Computed values

With r2SCAN+rVV10, we obtain for NiCu4 (I4/m) (on the lattice of PdCu4) a density of states within about 0.2 eV of the Fermi energy of 0.440 states/eV per atom.
With r2SCAN+SOC, we obtain for Pd4 W1 (R-3m) a density of states within about 0.2 eV of the Fermi energy of 1.121 states/eV per atom.
Calculations on Nb1 Pd1 Pt1 (I4mm) with HSE06 yield a density of states within about 0.2 eV of the Fermi energy of 0.366 states/eV per atom, an average v_F of 5.541 10⁵ m/s, a VRH shear modulus G of 75.11 GPa, an isotropic Young's modulus in the Voigt–Reuss–Hill (VRH) scheme of 203.6 GPa and a Poisson's ratio (Hill) of 0.355.
With r2SCAN+rVV10, we obtain for tin monotelluride (SnTe) (Cmcm) a density of states within about 0.2 eV of the Fermi energy of 0.145 states/eV per atom.
With PBEsol, we obtain for Cu4 Fe1 S4 (I-42m) (at a pressure of 1.5 GPa) a density of states within about 0.2 eV of the Fermi energy of 0.341 states/eV per atom, a spin polarization around the Fermi energy of 83.86 % and a maximum local spin moment of 2.876 μB.
Calculations on As1 P2 Se1 Y4 (P2/m) with BEEF-vdW yield a density of states within about 0.2 eV of the Fermi energy of 0.227 states/eV per atom.
With r²SCAN, we obtain for Co2 Ge2 Ni1 (R3m) (at a pressure of 4 GPa) a density of states within about 0.2 eV of the Fermi energy of 0.479 states/eV per atom.
With r²SCAN, we obtain for Ca1 P2 Zr1 (R-3m) a density of states within about 0.2 eV of the Fermi energy of 0.113 states/eV per atom, an intraband plasma frequency ω_p (isotropic average) of 2.064 eV, an ω_p (basal plane) of 2.181 eV, a c-axis unscreened plasma energy of 1.808 eV, a direction-averaged ρλ of 65.86 10⁻¹⁶ Ω m² and a ρλ perpendicular to the c-axis of 59.77 10⁻¹⁶ Ω m².